Computed values

Crystal; Symmetry; Functional; Shortest Ta–neighbor distance in the first coordination shell [angstrom]; d_max from Ta to its first coordination shell [angstrom]
Ti2Ta2Se7Te; Pm; r2SCAN+D3(BJ); 2.593; 2.608
TaMo2S3Se3; Cm; r2SCAN+D3(BJ); 2.431; 2.571
HfTiTa2Si8; P2; DFT-r2SCAN; 2.602; 3.252
PtTaSe3Te; Cm, #8; r2SCAN+D3(BJ); 2.448; 3.086
LuTaSe4 (lutetium tantalum selenide); P2/c, #13; DFT-HSE06; 2.428; 2.655
TaNb4Ru5 intermetallic; P2/m, #10; DFT-r2SCAN; 2.633; 2.665
Ta2Mo9 intermetallic; C2/m, #12; DFT-r2SCAN; 2.778; 2.781
Na3TaF8; C2/c; DFT-r2SCAN; 1.991; 2.052